First-principles data

compound  case  functional  remark  result
H-covered Si(001)-2×1, strained by −1.5% in its plane  neutral P atom on Si's site, 2.29 nm² cell  RPBE//r2SCAN+rVV10  r2SCAN+rVV10 missed its lab check  segregation energy to the 6th atomic layer from the 9th (negative = energetically favored) 0.01 eV; segregation energy from the ninth atomic layer to the top atomic layer, with that site's H gone to the gas as ½ H2 (negative if favourable) -0.72 eV
bare germanium (001) wafer surface, 2×1 reconstructed  neutral Ga atom on Ge's site, 1.28 nm² cell  RPBE//r2SCAN+rVV10  r2SCAN+rVV10 missed its lab check; may include the trapping of the dopant's carrier  segregation energy to the 6th atomic layer from the 9th (negative = energetically favored) -0.02 eV